Calculated properties

interstitial O near the a-ZrO2/a-Al2O3 interface, 4.9 Å into the amorphous Al2O3 from interface 1, bonded to 2 Al + 1 O at charge +2, bonded to 4 Al at charge -2; DFT (r2SCAN) (remark: one site in one model; includes a wider rearrangement of the stack; the same calculation in HSE06 missed its lab check); trap energy E_T − E_V for the 0/-2 transition, with respect to the a-ZrO2 valence band 1.18 eV
α-cristobalite SiO2(101) slab bearing 4.9 single silanols (≡Si-OH) per square nanometer of surface, band of the twist of SiH2 bonded to Cl and O (one mode per cell) at the reacting site after the step O-SiMe3* + SiH2Cl2 → O-SiH2Cl* + SiMe3Cl (earlier: SiMe3(NMe2) binds at O-H and loses NMe2 as HNMe2), 1.6 nm² cell; rev-vdW-DF2 (remark: such values missed their lab check in r2SCAN+rVV10; the product may have lower forms); harmonic wavenumber 713 cm⁻¹